Simulation summary

compound; space group; method; magnetic moment [μB/atom]
V2WMo2O12; P21/c; r2SCAN+rVV10; 0.00
VNb2Ba3O9; P-3m1; r²SCAN; 0.00
Zn17Cd18BaSe36; Fmm2; HSEsol; 0.00
Sn5Se8; R-3m; r2SCAN+rVV10; 0.00